Calculated properties

- TiSn₂Se₆ (R3̄, rhombohedral), -1% isotropic strain within the (0001) plane: LDA D(E) averaged from about 0.2 eV below to about 0.2 eV above EF 0.475 states/eV per atom, E_strain 1.444 meV/atom, average in-plane stress (σxx + σyy)/2 (tensile > 0) -0.989 GPa
- Mg₃Sn (Pm3̄m, cubic): r²SCAN D(E) averaged from about 0.2 eV below to about 0.2 eV above EF 0.374 states/eV per atom, mean Fermi velocity ⟨vF⟩ 9.711 10⁵ m/s, Hill-averaged shear modulus GH 29.21 GPa, Young's modulus (Voigt–Reuss–Hill average) 73.06 GPa, elastic modulus C11 92.67 GPa, elastic modulus C12 26.90 GPa
- rock-salt SnSb (Fm3̄m, cubic), [001] axis strained uniaxially by +1%: PBEsol D(E) averaged from about 0.2 eV below to about 0.2 eV above EF 0.454 states/eV per atom, mean Fermi velocity ⟨vF⟩ 13.44 10⁵ m/s, E_strain 1.247 meV/atom, applied uniaxial stress (σ > 0 for tension) 1.347 GPa
- Mn6Hg2CN (P4/mmm): LDA D(E) averaged from about 0.2 eV below to about 0.2 eV above EF 1.051 states/eV per atom, DOS spin polarization near EF -13.08 %, maximum atom-resolved spin moment 2.631 μ_B
- GeBiInTe₄ (I4̄m2, tetragonal), under an applied pressure of 2 GPa: PBE (remark: doubtful) D(E) averaged from about 0.2 eV below to about 0.2 eV above EF 0.275 states/eV per atom
- Ni₃Cu₃Al₂ (P4̄m2, tetragonal), -1.5% isotropic strain within the (110) plane: r²SCAN D(E) averaged from about 0.2 eV below to about 0.2 eV above EF 0.321 states/eV per atom
- NbMoTe₄ (P6̄m2, hexagonal), +3.6% biaxial (0001) strain at constant perpendicular cell length: rev-vdW-DF2 D(E) averaged from about 0.2 eV below to about 0.2 eV above EF 0.550 states/eV per atom, average in-plane stress (σxx + σyy)/2 (tensile > 0) 4.604 GPa
- ThAl (Cmcm, orthorhombic), [100] axis strained uniaxially by +2.4%: AM05 D(E) averaged from about 0.2 eV below to about 0.2 eV above EF 0.991 states/eV per atom, mean Fermi velocity ⟨vF⟩ 3.579 10⁵ m/s, E_strain 2.427 meV/atom, applied uniaxial stress (σ > 0 for tension) 1.453 GPa
- CrFeB8 (P2/m): PBEsol D(E) averaged from about 0.2 eV below to about 0.2 eV above EF 0.196 states/eV per atom
- PtAu₃Sn₄ (P2/m, monoclinic): rVV10 D(E) averaged from about 0.2 eV below to about 0.2 eV above EF 0.345 states/eV per atom
- As₂O₃ (P4₂/mcm, tetragonal): PBEsol (remark: doubtful) D(E) averaged from about 0.2 eV below to about 0.2 eV above EF 0.140 states/eV per atom
- Zr₂Ti₂CrN₅ (Immm, orthorhombic), ε = +4.5% along [100], all other strain components zero: PBEsol D(E) averaged from about 0.2 eV below to about 0.2 eV above EF 0.423 states/eV per atom, DOS spin polarization near EF 9.65 %, maximum atom-resolved spin moment 2.605 μ_B, E_strain 28.67 meV/atom, applied uniaxial stress (σ > 0 for tension) 19.27 GPa
- Ag₃CdNiSe₄ (P4̄3m, cubic), [001] axis strained uniaxially by +1%: PBE D(E) averaged from about 0.2 eV below to about 0.2 eV above EF 0.705 states/eV per atom, DOS spin polarization near EF 6.29 %, maximum atom-resolved spin moment 0.672 μ_B, E_strain 0.116 meV/atom, applied uniaxial stress (σ > 0 for tension) 0.161 GPa
- W7Mo (P-4m2), -1% uniaxial strain along [110]: r²SCAN (remark: doubtful) D(E) averaged from about 0.2 eV below to about 0.2 eV above EF 0.349 states/eV per atom
- Ti₂Ga₆C (Fm3̄m, cubic): r2SCAN+SOC D(E) averaged from about 0.2 eV below to about 0.2 eV above EF 0.783 states/eV per atom
- GeSe (P6₃/mmc, hexagonal): revTPSS D(E) averaged from about 0.2 eV below to about 0.2 eV above EF 0.143 states/eV per atom